Calculated properties

- lutetium(III) telluride (Fddd, #70), (001) facet, 12.6 Å slab: SOGGA (remark: doubtful: it includes the strain energy of another functional's geometry) surface energy 0.42 J/m2
- NaLiTa2S4 (P-3m1), (10-10) surface, 11.6 Å film: mBEEF (remark: doubtful: it includes the strain energy of another functional's geometry) surface energy 1.32 J/m2
- LaIr2SnSb (P4/nmm), (100) surface, 6.6 Å film: r2SCAN (remark: doubtful: the cell's symmetry or starting geometry may have kept it from a lower structure) surface energy 1.19 J/m2
- Ca3 Y1 (P4/nmm, #129), (110) facet, 8.0 Å slab: r2SCAN surface energy 0.59 J/m2
- Ge1 Ta1 Ti1 (I4/mmm, #139), (001) facet, 7.1 Å slab: PET-OMat-S (machine-learned potential) surface energy 1.19 J/m2
- YCr6Ge6 (P6/mmm), (10-11) surface, 11.6 Å film: HSE06 (remark: doubtful: it includes the strain energy of another functional's geometry) surface energy 1.96 J/m2
- Ti2RhN (R-3m), (11-20) surface, 8.7 Å film: HISS (remark: doubtful: it includes the strain energy of another functional's geometry) surface energy 2.42 J/m2
- Au2 Lu2 Sn1 (P4_2/mnm, #136), (100) facet, 11.6 Å slab: HISS (remark: doubtful: it includes the strain energy of another functional's geometry) surface energy 1.37 J/m2
- K1 Li1 S1 (P4/nmm, #129), (100) facet, 8.5 Å slab: HSE06 surface energy 0.43 J/m2
- Bi1 Ca1 Cu1 (P-62m, #189), (10-10) facet, 18.6 Å slab: HSE06 (remark: doubtful: it includes the strain energy of another functional's geometry) surface energy 0.70 J/m2
- Au8 Ga2 Sb1 (C2/m, #12), (110) facet, 11.2 Å slab: r2SCAN (remark: doubtful: it includes the strain energy of another functional's geometry) surface energy 0.44 J/m2
- Bi2 O4 Zn1 (C2/m, #12), (010) facet, 8.5 Å slab: r2SCAN surface energy 0.66 J/m2